First-principles data

Calculations on Y2TaNbO8 (space group C2) with GW (G0W0@HSE06) yield a calculated band gap of 6.03 eV.
Calculations on Nb3Co4Ge4 (space group Immm) with HISS yield a calculated band gap of 0.00 eV.
With HSE, we obtain for a (110) surface slab of Y2CuGa (about 7 Å thick, with Al for the outermost Ga) a calculated band gap of 0.00 eV.
Calculations on InAl2P2As (space group I-4m2) with HISS yield a calculated band gap of 2.46 eV.
With HSE, we obtain for Pb6S5Te (space group C2/m) a calculated band gap of 0.87 eV.
With HSE, we obtain for the (110) face of PdNiCu (space group I4mm) (7.5 Å film) a calculated band gap of 0.00 eV.
Calculations on the (001) surface of Au4Al (space group P213) (3.5 Å film) with N12 yield a calculated band gap of 0.00 eV. As measured, bulk Au4Al (P213) has a band gap of 0 eV (a metal, no gap).
Calculations on the (11-20) face of CsIBr2 (space group R-3m) (16.1 Å film) with GGA-PBEsol yield a calculated band gap of 1.76 eV.
Calculations on LaCoIrGe2 (space group I-4m2) with PBEsol+DMFT yield a calculated band gap of 0.00 eV.
With HSE, we obtain for the (100) face of InGa2As2Sb (space group I-4m2) (6.3 Å film) a calculated band gap of 0.57 eV.
Calculations on the (10-10) surface of Y3AsS2 (space group P-3m1) (3.4 Å film) with DFT-LDA yield a calculated band gap of 0.00 eV.
With r2SCAN+D3(BJ), we obtain for a 2D slab of HfSnPtSe6 (space group R3) (3 layers) a calculated band gap of 1.13 eV.
Calculations on the (11-20) surface of MgCd3S2Se2 (space group R3m) (10.5 Å film) with r2SCAN+D3(BJ)-ATM yield a calculated band gap of 2.04 eV.
Calculations on a (001) film of CsBH4 (about 14 Å thick (on the ordered crystal's own axes), with Cl for the outermost H) with HSE yield a calculated band gap of 2.56 eV.
With HSE, we obtain for the (001) surface of HfZr2Rh3 (space group Immm) (14.9 Å film) a calculated band gap of 0.00 eV.
Calculations on MnFe6Ga (space group P-6m2) with HSE yield a calculated band gap of 0.00 eV.
With r²SCAN, we obtain for the (010) face of SrCuCo2F8 (space group Cmmm) (3.6 Å film) (remark: doubtful) a calculated band gap of 0.17 eV.
With r²SCAN, we obtain for the (010) face of Mg6InGa5 (space group C2/m) (6.4 Å film) a calculated band gap of 0.00 eV.
With rMS-RPBEl, we obtain for MoPt (space group Pmma) a calculated band gap of 0.00 eV.
With HSE, we obtain for the (010) face of MgCd3S2Te2 (space group Cm) (6.5 Å film) a calculated band gap of 2.65 eV.
Calculations on LaIr2O6 (space group P-31m) with HSE (remark: doubtful) yield a calculated band gap of 0.35 eV.
Calculations on a (110) surface slab of PtZnIn (about 11 Å thick, with Ga for the outermost In) with HSE yield a calculated band gap of 0.00 eV.
Calculations on BaCaZn (space group P4/nmm) with HSE12s yield a calculated band gap of 0.00 eV.
Calculations on Pb2OF2 (space group P42/nmc) with r2SCAN+rVV10 yield a calculated band gap of 3.18 eV.
With HSE03, we obtain for the (110) face of SrLa2Ag (space group P4mm) (5.3 Å film) a calculated band gap of 0.00 eV.
With GGA-PBEsol, we obtain for the (100) surface of Ni2AgSn (space group Ama2) (6.6 Å film) a calculated band gap of 0.00 eV.
Calculations on the (101) face of Ge2Si (space group I41/amd) (7.7 Å film, hydrogen-capped) with r²SCAN yield a calculated band gap of 1.50 eV.
With HSE, we obtain for Ba3SrCu2Si4O14 (space group Cm) a calculated band gap of 3.58 eV.
With HISS, we obtain for HfZr5In6 (space group Immm) a calculated band gap of 0.00 eV.
With MS1, we obtain for the (101) face of MgYSc4 (space group P4/mmm) (9.6 Å film) a calculated band gap of 0.00 eV.
Calculations on the (110) face of Ti2MoSb (space group P4/mmm) (4.8 Å film) with optB88-vdW yield a calculated band gap of 0.00 eV.
Calculations on TiVRuSn (space group F-43m) with HSE12s (remark: doubtful) yield a calculated band gap of 0.62 eV.